First-principles data

1. amorphous SiO2 with a surface Si-CH3 density of 4.1 nm⁻², O atom (in C2H4O; bonded to C, and to Si of the surface) of reacted MeCHO (turned into C3H7O (with CH3 from the slab, on Si)), coverage = 0.69/nm2: r2SCAN ΔSCF on r2SCAN+rVV10 geometries (remark: not checked against measurements; one small patch, and a learned potential made the glass; other products may be lower) core-level O 1s binding-energy shift (relative to O bonded to C in gaseous MeCHO) -1.65 eV, initial-state part of the O 1s shift (relative to O bonded to C in gaseous MeCHO) -0.32 eV, final-state (screening) part of the O 1s shift (relative to O bonded to C in gaseous MeCHO) -1.33 eV